DFT results

Calculations on InGaAl2Se6 (indium gallium aluminum selenide) [Cm] with r²SCAN+D3(BJ) yield a formation energy of -0.79 eV/atom.
Calculations on La3AuGa3Ge2 (lanthanum gold gallium germanide) [P-62m] with r2SCAN meta-GGA yield a formation energy of -0.75 eV/atom.
Calculations on a two-dimensional (2D) nanosheet of InSbGeTe4 [R3m] (1 ML) with DFT-LDA yield a formation energy of -0.12 eV/atom.
Calculations on Hf2Zr4Si3 [Amm2] with DFT-LDA yield a formation energy of -0.78 eV/atom.
Calculations on Ge4Si9C [Cm] with r2SCAN meta-GGA yield a formation energy of 0.11 eV/atom.
Calculations on Al2Ti6PN [C2/m] with BEEF-vdW yield a formation energy of -0.75 eV/atom.
With GGA-PBEsol, we obtain for intermetallic CuPd6AuSn4 [P-3m1] a formation energy of -0.43 eV/atom.
With GGA-PBEsol, we obtain for Al3Ga2PAs4 [R3m] a formation energy of -0.40 eV/atom.
Calculations on intermetallic PuRu [Pm-3m] with GGA-PBEsol (remark: doubtful) yield a formation energy of -0.26 eV/atom.
With r2SCAN meta-GGA, we obtain for TiCdTeO6 [P312] a formation energy of -1.92 eV/atom.
With r2SCAN meta-GGA, we obtain for intermetallic VPt8 [I4/mmm] a formation energy of -0.29 eV/atom.
With MS1, we obtain for LaLu3Al4O12 (lanthanum lutetium aluminum oxide) [Im-3m] (remark: doubtful: it includes the strain energy of another functional's geometry) a formation energy of -3.28 eV/atom.
Calculations on InCuHfS3 (indium copper hafnium sulfide) [P21/m] with r2SCAN meta-GGA yield a formation energy of -1.10 eV/atom.
With r2SCAN meta-GGA, we obtain for a two-dimensional (2D) nanosheet of PbZnTe2 (lead zinc telluride) [P3m1] (1 ML) (remark: doubtful: it includes the strain energy of another functional's geometry) a formation energy of -0.34 eV/atom.
Calculations on intermetallic Y2Rh2Zn [C2/c] with r2SCAN meta-GGA yield a formation energy of -0.80 eV/atom.
Calculations on BaSrLa2F10 (barium strontium lanthanum fluoride) [I4/mmm] with PBEsol+D3 (remark: doubtful: it includes the strain energy of another functional's geometry) yield a formation energy of -4.22 eV/atom.